Calculated properties

1. monoclinic ordered Sc$_{0.5}$Al$_{0.25}$Ga$_{0.25}$N (space group P2/m, monoclinic), periodic 2/2 multilayer: GGA-PBEsol formation energy -1.35 eV/atom
2. ordered In$_{0.5}$Ga$_{0.5}$S, two-dimensional (2D) nanosheet, parallel-stacked bilayer with S in the hollow position: PBE+D3(BJ) (remark: doubtful) EA 4.29 eV
3. Sb$_{2}$SeTe$_{2}$, two-dimensional (2D) nanosheet: HSE06@PBE calculated E$_{gap}$ 1.18 eV
4. trigonal intermetallic FeCo$_{2}$Ni (space group P3m1, trigonal): MEAM (force field) arithmetic mean of the Voigt and Reuss shear moduli 80.85 GPa, Hill-averaged Young's modulus 213.6 GPa, single-crystal elastic constant C11 314.3 GPa, single-crystal elastic constant C12 150.1 GPa, single-crystal elastic constant C13 130.2 GPa, single-crystal elastic constant C33 341.7 GPa
5. layered perovskite Li$_{2}$SrTa$_{2}$O$_{7}$ (space group I4/mmm, tetragonal): DFT-LDA (remark: doubtful: it includes the strain energy of another functional's geometry) formation energy -3.13 eV/atom
6. Zr2TaTiSi4 (space group Pm), 2 + 2 superlattice: GGA-PBE DOS near E$_{F}$ (about ±0.4 eV) 0.403 states/eV per atom
7. rhombohedral LaYLuAlO$_{6}$ (space group R3, rhombohedral), periodic 1/1 multilayer: SevenNet-0 (machine-learned potential) K$_{0}$ 145 GPa
8. HfSTe, two-dimensional (2D) nanosheet, 180°-twisted bilayer, S-on-Te stacking: SCAN DOS near E$_{F}$ (about ±0.2 eV) 0.161 states/eV per atom